Calculated properties

TaCo5Al4 (space group P4/mmm), (101) surface, 8.2 Å film; DFT (r2SCAN); net magnetization 0.43 μB per atom
trigonal FeCoNi4 (space group P3m1), substitutional Ru impurity at the Fe site, 11.1% Ru doping; DFT (r2SCAN); lattice parameter a 2.475 Å; length of lattice vector c 12.27 Å; mean dopant–neighbour distance over the 12 closest atoms 2.532 Å; change in average atomic volume 0.474 %
trigonal ordered Ga0.5Al2.5N2P (space group P3m1), neutral missing N atom (site 1 of 4), 36-atom cell, chemical potentials of the pure elements; r2SCAN+rVV10; formation energy 5.66 eV
monoclinic InGaAlN2P (space group C2); mBEEF (remark: doubtful: it includes the strain energy of another functional's geometry); enthalpy of mixing ΔH_mix from the Imm2 end members Ga2AlN2P and In2AlN2P 5.001 meV atom⁻¹
monoclinic Sb2AsSe2 (space group C2/m); HSE12s+SOC; calculated band gap 0.28 eV
monoclinic Zr8CO3 (space group C2/m), neutral missing Zr atom (site 1 of 3), 36-atom cell, chemical potentials of the pure elements; DFT (PBEsol); formation energy 3.46 eV
Ba2AuSi (space group R3m), (11-20) surface, 6.7 Å film; DFT (PBEsol); vacuum work function 2.51 eV
KFeSSe (space group P2), neutral Fe vacancy (site 2 of 2), 48-atom cell; DFT (r2SCAN); calculated largest eigenvalue gap in the neighborhood of the Fermi level 0.656 eV; calculated electronic gap between occupied and empty levels 0.083 eV